First-principles data

## Ru(0001) with 4.0×10¹⁴ cm⁻² Cl adsorbed on the terrace, etch step *RuCl + *Cl → RuCl2(g) (the Ru is an adatom, and takes Cl from the terrace), simulation cell with a 1.01 nm² cross-section parallel to the surface
r2SCAN+rVV10 results
remark: the open-shell product is less sure
zero-point vibrational energy correction to the reaction energy, final state the separated products: -0.04 eV

## a-In–Ga–Zn–O with cation ratio In:Ga:Zn = 5:1:6, O atom (bonded to 3 In and 1 Zn; 2.61 Å from the defect) at an O vacancy holding one H (charge -1; as H on metal; the missing O was bonded to 2 In and 2 Zn; nearest metals In at 1.6 Å, In at 1.9 Å, In at 2.5 Å, Zn at 2.5 Å and Zn at 2.8 Å)
HSE06 on r2SCAN geometries results
remark: such values missed their lab check; a learned potential made the glass; it may ionize in a larger cell; metals trap two of the electrons, and in HSE06 such forms are almost never as stable as charge +1; includes a lasting rearrangement of the glass
¹⁷O C_Q: 2.93 MHz

## non-crystalline Ga-Zn oxide of metal composition Ga:Zn = 1:1, O atom (bonded to 3 Ga; 3.14 Å from the defect) at an O vacancy (charge +2; the missing O was bonded to 2 Ga and 1 Zn; nearest metals Zn at 2.7 Å, Ga at 2.7 Å, Ga at 3.1 Å, Zn at 3.7 Å and Ga at 3.8 Å)
r²SCAN results
remark: not checked against measurements; a learned potential made the glass; without the cell's charged background, about 0.2 eV higher per unit of positive charge; with the core hole its sign may differ
O 1s binding energy shift in the initial-state approximation, relative to the O mean in the pristine film: 0.18 eV
defect-induced initial-state shift in the O 1s binding energy of the same atom: -0.07 eV

## tantalum nitride (P-6m2), B bound to the Ta vacancy, B coordinated by 2 N, vacancy formation energy included, B from B2H6 releasing H2, removed Ta referenced to elemental Ta
r2SCAN+rVV10 on rescaled r2SCAN geometries results
remark: not checked against measurements
E_sol (no ZPE): 5.30 eV
E_sol incl. r2SCAN ZPE: 4.99 eV

## a-In–Ga–Zn–O with cation ratio In:Ga:Zn = 2:2:1, Ga atom (bonded to 4 O at 1.83 to 1.86 Å), undefected host, quenched structure no. 1
LAK on r2SCAN geometries results
remark: such values missed their lab check; a learned potential made the glass
NQCC C_Q for Ga-71: -13.3 MHz

## α-cristobalite SiO2(101) with 4.9 single Si-OH groups per nm², reaction O-HfI3* + H2S → O-HfI2(SH)* + HI (co-reactant's ligand exchange; following O-H* + HfI4 → O-HfI3* + HI; the grafted Hf is bonded to one O and one OH of the surface), cell cross-section 1.63 nm² parallel to the surface
ωB97M-V//r2SCAN+rVV10 results
remark: r2SCAN+rVV10 missed its lab check on barriers
activation energy from the adsorbed state: 1.09 eV
transition state energy with respect to the isolated reactants: 0.62 eV
E_a,rev (from adsorbed products): 0.43 eV
overall energy barrier including desorption (largest rise from any state to a later one): 1.09 eV

## gaseous P(CF3)2, name: bis(trifluoromethyl)phosphorus
ωB97X-D3(BJ) results
net Hirshfeld charge on the P atom: 0.16 e
Hirshfeld charge on each trifluoromethyl ligand: -0.08 e
Hirshfeld spin density on P: 0.85
Hirshfeld spin population on each trifluoromethyl ligand: 0.07

## low-density a-InGaZnO4 (ρ = 5.53 g/cm³), H atom (of a hydroxyl; nearest O at 0.986 and 1.85 Å; its O has Zn at 2.12 Å (which has 4 O), In at 2.17 Å (5 O), In at 2.21 Å (6 O)) at interstitial H (charge +1; as a hydroxyl; nearest metals In at 2.5 Å, Zn at 2.6 Å, In at 2.6 Å, Zn at 2.7 Å and Ga at 2.9 Å)
LAK on r2SCAN geometries results
remark: such values missed their lab check, which had only other elements; a learned potential made the glass; includes a lasting rearrangement of the glass
²H QCC (C_Q): 0.228 MHz
asymmetry parameter of the nuclear quadrupole interaction: 0.04

## bare C54-TiSi2(001) slab, reaction HfCl4 → HfCl3* + Cl*, cell footprint 1.57 nm²
RPBE//r2SCAN+rVV10 results
remark: not checked against measurements; other bonds change too; the product is barely a minimum; the slab has a lower form
ΔE_rxn (separated reactants → adsorbed products): -1.62 eV

## elementary step WCl5* + Si* → WCl4* + SiCl* on W(110)
r2SCAN+rVV10//rev-vdW-DF2 results
remark: this method puts whole depositions too far uphill
ΔE of reaction with adsorbates at infinite separation: -0.19 eV

## gas-phase ligand-exchange reaction RhF6 + AlCl3 → RhClF5 + AlCl2F
ωB97X-D3(BJ) results
ΔS of reaction at 1 bar and 298 K: 37.0 J/(mol K)
ΔZPE_rxn: -3.3 kJ mol⁻¹

## CuAl2 (I4/mcm), Pd on Al's site
RPBE + defect scattering theory results
remark: not checked against measurements
orientationally averaged specific residual resistivity (dilute limit): 6.12 μΩ cm per at.%

## wurtzite GaN alloyed with Nd at 4.17% of the cation sites, stress-free, single Ga46Nd2N48 special quasirandom structure, collective polarization reversal through the hexagonal-BN-like intermediate
r²SCAN results
remark: the same calculation in r2SCAN+rVV10 missed its lab check; real films switch at far lower fields
intrinsic switching field from the maximum slope of the energy path, forward: 37.3 MV/cm
ideal coercive field from the steepest point of the switching energy profile, backward: 37.4 MV/cm

## the gas-phase ion-pair formation e⁻ + ClO3 → ClO2⁺ + O⁻ + e⁻
ωB97M-V//ωB97X-D3(BJ) results
remark: not checked against measurements
0 K thermochemical limit for the reaction: 10.58 eV

## neutral Sc atom interacting with a neutral Ir atom in vacuum, classical trajectories on the repulsive branch of the lowest potential curve found, at the stated c.m. energy
scalar-relativistic r2SCAN results
remark: not checked against measurements
diffusion cross-section Q⁽¹⁾ at E = 100 eV: 3.99 Å²
diffusion cross-section Q⁽¹⁾ at E = 300 eV: 2.64 Å²
diffusion cross-section Q⁽¹⁾ at E = 1000 eV: 1.51 Å²
diffusion cross-section Q⁽¹⁾ at E = 3000 eV: 0.809 Å²

## a-In–Ga–Zn–O with cation ratio In:Ga:Zn = 1:4:1, O atom (bonded to 1 In, 1 Ga and 2 Zn at 1.84 to 2.17 Å), undefected host, quenched structure no. 1
r²SCAN results
remark: such values missed their lab check; a learned potential made the glass
¹⁷O C_Q: -3.23 MHz
asymmetry parameter of the nuclear quadrupole interaction: 0.57